First-principles data

compound & space group & case & theory & result \\
\hline
cubic nickel monoaluminide (NiAl) & Pm$\bar{3}$m & atomic F adsorbate on the (110)-oriented surface, unreconstructed, with the step along [1-11], on the vicinal (5 4 -1) surface with terraces 10.5 Å wide, one F per 9.9 Å of step, with F at the step, bonded to 1 Al of the step's edge & PBEsol & height above the unrelaxed step edge 1.23 Å; offset from the unrelaxed step edge towards the lower terrace (the lower of its 2 distinct values) 0.59 Å; offset from the unrelaxed step edge towards the lower terrace (the higher of its 2 distinct values) 0.62 Å; shortest F-Al distance 1.73 Å \\
TiN & Fm-3m & adsorbed atomic O on the (100) surface, unreconstructed, with the step along [010], on the vicinal (501) surface with terraces 10.5 Å wide, one O per 8.4 Å of step, with O at the step, bonded to 1 N of the terrace, 1 Ti of the terrace and 1 Ti of the step's edge & PBEsol & height above the unrelaxed step edge 1.29 Å; offset from the unrelaxed step edge towards the lower terrace -1.77 Å; shortest O-N distance 1.46 Å \\